diopside (calcium magnesium metasilicate) (C2/c, monoclinic), (001)-plane biaxial strain: +1% by HSE06@PBE -> computed energy band gap 7.14 eV